* CuSe3Br [Pmna, No. 53]: MS2 ΔE_f -0.12 eV per atom
* rhombohedral Sb2Te3 [R-3m]: PBE0 ΔE_f -0.12 eV per atom [measured: formation enthalpy -56.5 kJ/mol (rhombohedral, 298 K)]